Simulation summary

Crystal; Symmetry; System; Theory; Quadrupolar coupling constant CQ of ¹¹⁵In [MHz]; Voronoi atomic spin population ρ [electrons]
bixbyite In2O3; Ia-3; Zn on In's site next to interstitial F, charge -1, spin 1/2, on the In site with 6 O at a mean 2.18 Å, about C1 symmetry, nucleus: In with 6 O at 2.13 to 2.27 Å, 2.27 Å from the atom with the most spin; PBEsol on HSE06 geometries; 90.5; -0.004